Computed values

When a Na dopant on a Zn site in rock-salt ZnO (1 in 27) is calculated with r2SCAN meta-GGA, the a is 4.270 Å, the average distance from the dopant site to its 6 nearest neighbors is 2.244 Å and the relative change in volume per atom is 0.188 %.